We ran LDA on the (110) Ag5 Au4 surface in I4/mmm (d_slab = 12.2 Å) and found that its work function is 5.08 eV.

We ran vdW-DF-cx on the (001) Ga2 Ti1 surface in I4_1/amd (d_slab = 12.1 Å) and found that its work function is 3.90 eV.

When the (110) Co3 Ga2 surface in P4/mmm (d_slab = 7.9 Å) is calculated with r2SCAN (remark: doubtful), the work function is 4.68 eV.

When the (010) Co1 Ta5 surface in Cmmm (d_slab = 13.3 Å) is calculated with PBEsol, the work function is 4.71 eV.

When the (010) surface of Ni2AlP in P21/c (8.2 Å film) is calculated with PBEsol, the work function is 4.72 eV.

When the (001) Ga2 Sr1 Zn1 surface in Cmcm (d_slab = 10.1 Å) is calculated with optPBE-vdW, the work function is 4.07 eV.

When the (11-20) Au1 C2 In1 Ti4 surface in P-6m2 (d_slab = 7.7 Å) is calculated with HSE03, the work function is 3.47 eV.

When a film with its surfaces parallel to the (111) planes of In3 Yb1 (≈8 Å thick, In → Ga substitution at the outermost In sites) is calculated with r2SCAN, the work function is 3.42 eV.

When a nickel-on-iridium substitution (NiIr) in a sheet of F1 Ir1 S1 (substitution level 1/12) is calculated with PBEsol (remark: doubtful), the work function is 4.88 eV.

We ran HSE06 on the (11-20) Ba1 La1 P2 Pd2 surface in P-3m1 (d_slab = 6.3 Å) and found that its work function is 3.46 eV.

We ran r2SCAN on the (11-20) Al3 Cu1 surface in R-3m (d_slab = 4.2 Å) and found that its work function is 4.41 eV.

We ran r2SCAN+rVV10 on the (001) Pt1 Ta1 surface in Pmma (d_slab = 10.0 Å) and found that its work function is 4.20 eV.

We ran mBEEF on the (11-20) surface of CaMgAu2 in R-3m (11.6 Å film) and found that its work function is 3.67 eV.

When the (100) Au3 Ge2 surface in P-1 (d_slab = 9.8 Å) is calculated with HSE06, the work function is 4.62 eV.

When the (110) Ag1 Au1 Mg2 surface in Fm-3m (d_slab = 9.2 Å) is calculated with TM, the work function is 4.13 eV.

When the (110) surface of ThSe in Pm-3m (5.1 Å film) is calculated with HSEsol, the work function is 2.47 eV.

When a (001) film of Ag4Cu (about 11 Å thick ({103} on the underlying tetragonal axes), with Au for the outermost Ag) is calculated with LDA, the work function is 5.24 eV.

We ran r2SCAN on the (101) Hf4 Nb1 Zn5 surface in P4/mmm (d_slab = 13.0 Å) and found that its work function is 4.03 eV.

When the (110) surface of LaYAgAl in P4mm (10.1 Å film) is calculated with PBEsol, the work function is 3.13 eV.

When the (100) Ga2 La1 Pd1 Pt1 surface in P4/nmm (d_slab = 6.5 Å) is calculated with r2SCAN, the work function is 3.81 eV.

We ran BEEF-vdW on the (010) Au2 La3 Si4 surface in C2/m (d_slab = 6.4 Å) and found that its work function is 3.71 eV.

When the (010) C4 Ge1 Si3 Sn2 surface in Imm2 (d_slab = 6.9 Å) is calculated with r2SCAN+SOC, the work function is 4.87 eV.

We ran HSE06 on the (001) C1 O2 Ti6 surface in Pnnm (d_slab = 4.4 Å) and found that its work function is 3.29 eV.

We ran mBEEF on the (110) Ag1 Ga1 Pd2 surface in P4/mmm (d_slab = 4.1 Å) (remark: doubtful) and found that its work function is 4.42 eV.

We ran v2-sregTM on the (001) Ir2 Nb1 surface in I4_1/amd (d_slab = 18.0 Å) and found that its work function is 4.94 eV.

We ran PBEsol on a film with its surfaces parallel to the (001) planes of Mo (≈8 Å thick, Mo → Fe substitution at the outermost Mo sites) and found that its work function is 4.50 eV.

When the (11-20) Au1 C2 Si1 V4 surface in P-6m2 (d_slab = 5.8 Å) is calculated with PBEsol, the work function is 4.12 eV.

We ran r2SCAN+D3(BJ)-ATM on the (100) Ru1 Sb2 Sr1 surface in P4/nmm (d_slab = 8.7 Å) and found that its work function is 3.86 eV.

When the (10-11) surface of MnSn in P6/mmm (10.6 Å film) is calculated with optB86b-vdW, the work function is 4.50 eV.

When the (110) surface of VIrCoAl in F-43m (8.3 Å film) is calculated with PBEsol, the work function is 4.88 eV.

When the (100) As1 Ba1 Sb1 Zn2 surface in P4/nmm (d_slab = 4.8 Å) is calculated with r2SCAN+SOC, the work function is 3.89 eV.

We ran r2SCAN on the (10-10) Ag3 Ca1 Sr2 surface in P-3m1 (d_slab = 4.6 Å) and found that its work function is 2.46 eV.